[HSE06 hybrid DFT] Mo6V4TiZr in C2/m: density of states within about 0.4 eV of the Fermi level = 0.812 states/eV per atom
[r²SCAN+rVV10] NbTaMoC3 in P-3m1: density of states within about 0.4 eV of the Fermi level = 0.407 states/eV per atom
[DFT (PBEsol)] Al3HgZn2Sc6 in Cmmm: density of states within about 0.4 eV of the Fermi level = 0.660 states/eV per atom, shear modulus (Hill average) = 42.79 GPa, Young's modulus (Hill average) = 109.6 GPa, highest zone-centre vibration of the computed cell = 307.3 cm⁻¹, energy of mixing from Sc2ZnAl and Sc2HgAl in the P4/mmm structure = 5.972 meV/atom, Poisson's ratio (Hill average) = 0.281
[HSEsol] MoV in Cmmm: density of states within about 0.4 eV of the Fermi level = 0.718 states/eV per atom
[HSE06 hybrid DFT] WO2 in Fm-3m: density of states within about 0.4 eV of the Fermi level = 1.112 states/eV per atom
[DFT (PBEsol)] Zr2Sc8CdMg in I4/mmm, (110) in-plane biaxial strain of +0.8%: density of states within about 0.4 eV of the Fermi level = 1.415 states/eV per atom, energy relative to the unstrained cell = 1.266 meV/atom, mean in-plane stress, positive in tension = 1.035 GPa
[r²SCAN+D3(BJ)] ordered ScSe0.5Te0.5 in C2/m: density of states within about 0.4 eV of the Fermi level = 0.559 states/eV per atom
[r2SCAN meta-GGA] ScTi5W2Zn4 in I4/mmm: density of states within about 0.4 eV of the Fermi level = 0.792 states/eV per atom, spin polarisation near the Fermi level = -3.67 %, largest spin moment on one atom = 1.054 μB
[MS1] Ni5V in P-1: density of states within about 0.4 eV of the Fermi level = 1.070 states/eV per atom
[BEEF-vdW] SnPt in P213, keeping the RhSn lattice: density of states within about 0.4 eV of the Fermi level = 0.389 states/eV per atom
[DFT-LDA] HgZnCu2Pt8 in I4/mmm: density of states within about 0.4 eV of the Fermi level = 0.951 states/eV per atom
[DFT-LDA] Zr2Au in C2/m: density of states within about 0.4 eV of the Fermi level = 0.705 states/eV per atom
[HSE06 hybrid DFT] Pd9MgZn2 in P-3m1: density of states within about 0.4 eV of the Fermi level = 0.655 states/eV per atom, highest zone-centre vibration of the computed cell = 254.4 cm⁻¹, energy of mixing from Pd3Zn and Pd3Mg in the Pm-3m structure = 1.793 meV/atom
[WC] Al2ZnHf in Cmmm: density of states within about 0.4 eV of the Fermi level = 0.267 states/eV per atom
[HSE06 hybrid DFT] Pt3Pd3La4Ca2 in I4/mmm: density of states within about 0.4 eV of the Fermi level = 0.463 states/eV per atom, energy of mixing from CaLa2Pd3 and CaLa2Pt3 in the P4/mmm structure = -12.49 meV/atom
[SOGGA11] LaLuAg2Cu2Zn6 in Imm2, +1.6% biaxial strain in the (010) plane: density of states within about 0.4 eV of the Fermi level = 0.494 states/eV per atom